Calculated properties

Crystal & Symmetry & Method & Result \\
\hline
Hf1 Mn1 Sb2 (01$\bar{1}$2) surface & P$\bar{3}$m1 & DFT (r2SCAN) & vacuum work function 4.5 eV \\
AgHg2AlTe4 & I-42m & r2SCAN+rVV10 & shear modulus of elasticity 15 GPa; Young's modulus E 40 GPa \\
cryolite-type potassium hexafluoroyttrate & P2$_1$/c & DFT (r2SCAN) & V/N 18 Å³/atom \\
tetraarsenic trisulfide (101) surface & Pnma & r2SCAN+rVV10 & E$_{surf}$ 0.1 J/m² \\